When Hf on In's site next to interstitial O in InGaZnO4 (P2/m) (with its cations ordered, on the In site with 6 O neighbours at a mean 2.19 Å, net spin 1 μB at charge +2 and 0 μB at charge +1) is calculated with DD-r2SCAN + one-dimensional multiphonon theory with HSE06 coupling (remark: other routes probably dominate; such values missed their lab check badly, and real capture can be far faster), the electron trapping cross-section at 300 K, direct multiphonon mechanism, trap charge +2 before capture is 1.2e-21 cm².

When an ordered monolayer of the amine C8H19N (R-NH2 → RNH2*, R = octyl) on bare MgO(100) is calculated with BEEF-vdW on rev-vdW-DF2 geometries (remark: this kind of calculation missed its lab check), the grafting density σ with minimum energy per molecule (σ = 3.25, 3.79 or 4.55) is 3.25 molecules/nm².

When Al randomly substituted for Si in NiSi (nickel monosilicide) (Pnma) (c = 3.1/100 per lattice site, or 6% relative to Si sites only) is calculated with r2SCAN on PBEsol geometries, the approximate relative contribution of nickel to the PDOS at EF is 82 %, the approximate relative contribution of silicon to the PDOS at EF is 18 % and the approximate relative contribution of aluminum to the PDOS at EF is 1 %.

We ran r²SCAN on MgZnO2 (Pmc21) with Si replacing 12.5% of the Mg atoms, i.e. 2.6×10²¹ Si atoms per cm³ (ordered alloy, neutral dopants in a periodic supercell, undoped r2SCAN lattice parameters, without SOC) (remark: the same calculation in HSE06 missed its lab check; the Fermi level is uncertain) and found that its Fermi level position with respect to the valence band edge (EF − Ev) is 4.564 eV and its increase in the optical absorption threshold energy is 1.934 eV.

When a surface As atom (bonded to H and 3 Ga; 0.4 Å below the adsorbate-free surface's top heavy atom) beside the adsorbed product of the step H2S → SH* + H* (H2S dissociates at a bond to H) on pristine GaAs(110) (areal coverage of 0.74 per square nanometer) is calculated with r2SCAN ΔSCF on r2SCAN+rVV10 geometries (remark: its lab check passed, but had no case like this; the product may have lower forms), the As 3d5/2 BE shift from the substrate signal is 0.62 eV, the initial-state component of the As 3d5/2 binding energy shift with respect to the substrate line is 0.24 eV and the final-state term of ΔEB(As 3d5/2) relative to the substrate peak is 0.38 eV.

When a defect pair of Ca substituting for Al and C substituting for Al in alpha-aluminum oxide (charge -3, spin 1/2, about C1 symmetry, nucleus: O with 1 C at 1.41 Å, 2 Al at 1.85 to 1.92 Å and 1 Ca at 2.12 Å, 1.41 Å from the atom with the most spin) is calculated with DD-PBE0 on HSE06 geometries, the ¹⁷O Fermi contact term is -17.0 MHz, the ¹⁷O anisotropic HFCC A_aniso (A∥ = A_iso + 2A_aniso) is -11.2 MHz, the quadrupolar coupling constant χ of oxygen-17 is -7.82 MHz and the ∫(ρ↑ − ρ↓) dV over the atom's Voronoi cell is 0.060 electrons.

When an O atom (bonded to 3 In and 1 Zn; 2.88 Å from the defect) at an O vacancy holding one H (charge -1; as H on metal; the missing O was bonded to 2 In and 2 Zn; nearest metals Zn at 1.9 Å, In at 1.9 Å, Zn at 2.1 Å, In at 2.4 Å and Zn at 2.7 Å) in amorphous In-Zn oxide (In:Zn = 1:3) is calculated with LAK on r2SCAN geometries (remark: such values missed their lab check; a learned potential made the glass; it may ionize in a larger cell; metals trap two of the electrons, and in HSE06 such forms are almost never as stable as charge +1; the sign means little, as η is near 1), the nuclear quadrupole coupling constant C_Q of ¹⁷O is 2.88 MHz.

We ran r2SCAN+rVV10 on r2SCAN geometries on one impact of a neutral 25 eV F atom on fluorinated monoclinic HfO2(-111) surface with 18.3 F atoms per nm² (vertical incidence, aimed 0.1 Å from the highest Hf, line passing 0.54 Å from an F at z = +1.8 Å and 0.10 Å from an Hf at z = 0 (z up from the top), slab 0 K) (remark: not checked against measurements; one trajectory, not a mean) and found that its ΔE_final of the relaxed F-holding slab and everything that left it, at rest, relative to the untouched slab plus free F is 1.88 eV.

We ran PBEsol on perovskite-type NaTaO3 (film with -2% biaxial strain in the (111) plane, P21/c symmetry, pseudocubic frame with a ≤ b ≤ c, single-domain state at constant strain and 0 K) (remark: the same calculation in r2SCAN+rVV10 missed its lab check; the soft mode is very sensitive to the pseudopotentials) and found that its mean zero-frequency dielectric permittivity ε(0) is 112, its static dielectric constant perpendicular to the film is 146, its static dielectric constant along a is 98.9, its static permittivity in the b direction is 118 and its static permittivity parallel to the c axis is 118.

We ran r²SCAN on fluorine trapped by the zirconium vacancy in ZrSi2 (zirconium disilicide) (Cmcm) (1-fold Si-coordinated F, matrix Si moved away from the lattice positions) and found that its d_min(F-Si) is 1.68 Å, its distance from F to the nearest ideal Zr lattice site (vacant) is 0.10 Å and its shortest F–V_Si distance is 2.7 Å.

When the band of the O-H stretch of OH bonded to Si (the lower in wavenumber of 2 such; one mode per cell) at the reacting site after the step O-SiMe3* + Si2Cl6 → O-Si(SiCl3)Cl2* + SiMe3Cl (earlier: SiMe3(NMe2) binds at O-H and loses NMe2 as HNMe2; SiCl3 = trichlorosilyl) on low-cristobalite SiO2(101) (single-silanol coverage: 4.9 nm⁻²) (cell covering 1.6 square nanometres) is calculated with PBEsol (remark: the product may have lower forms), the mean bond distance of the stretching bonds is 0.974 Å.

We ran r²SCAN on a Zn atom (bonded to 4 O; 3.46 Å from the defect) at an O vacancy (charge +2; the missing O was bonded to 1 In and 2 Ga; nearest metals Ga at 2.4 Å, In at 2.5 Å, Ga at 3.4 Å, In at 3.4 Å and Ga at 3.4 Å) in amorphous In-Ga-Zn-O (In:Ga:Zn = 2:3:1) (remark: not checked against measurements; a learned potential made the glass; includes a lasting rearrangement of the glass; without the cell's charged background, about 0.2 eV higher per unit of positive charge; with the core hole its sign may differ) and found that its initial-state ΔBE(Zn 1s) vs. the Zn mean in the defect-free film is 0.14 eV and its initial-state Zn 1s core-level shift (CLS) from the same atom's binding energy in the pristine structure is -0.08 eV.

When Co (cobalt) (P63/mmc) (uniaxial strain ⊥ (10-10), zero transverse strain) is calculated with PBEsol (remark: past the first instability in PBEsol), the deformation energy ΔE at 33% strain in tension is 645.6 meV atom⁻¹ and the deformation energy ΔE at 36% strain in tension is 719.1 meV atom⁻¹.

We ran HSE06 on r2SCAN geometries on an In atom (bonded to 6 O; to 5 O without the defect; 3.18 Å from the defect) at an O vacancy (charge +2; the missing O was bonded to 4 In; nearest metals In at 2.1 Å, In at 2.2 Å, In at 2.4 Å, In at 2.7 Å and In at 3.2 Å) in amorphous In-Ga-O with In:Ga = 2:1 (remark: such values missed their lab check, which had only other elements; a learned potential made the glass) and found that its QCC C_Q for In-115 is -178 MHz.

We ran LAK ΔSCF on r2SCAN geometries on an In atom (neighbours O at 2.06, 2.10, 2.15, 2.17 and 2.18 Å; nearest metal In at 2.93 Å; 2.42 Å from the defect) at an O vacancy (charge +2; the missing O was bonded to 4 In; nearest metals In at 2.4 Å, In at 2.4 Å, In at 2.4 Å, In at 2.5 Å and In at 3.1 Å) in amorphous In2O3 (remark: not checked against measurements; a learned potential made the glass; without the cell's charged background, about 0.2 eV higher per unit of positive charge) and found that its core-electron binding energy shift ΔCEBE of In 3d from the In mean in the defect-free film is 0.03 eV.

When a periodically ordered alloy containing 1 S_Ge per 16 Ge lattice sites in Ge (germanium) (Fd-3m) (Ge15S (R3m), uncharged cell, stretched in the [111] direction with all other strains free to relax) is calculated with r²SCAN, the lateral strain ε_lat normal to the plane containing the load axis and [1-10] at 15% longitudinal tensile strain is -2.3 %, the lateral strain ε_lat normal to the plane containing the load axis and [1-10] at 17.5% longitudinal tensile strain is -2.5 %, the lateral strain ε_lat normal to the plane containing the load axis and [1-10] at 20% longitudinal tensile strain is -2.7 % and the lateral strain ε_lat normal to the plane containing the load axis and [1-10] at 22.5% longitudinal tensile strain is -2.9 %.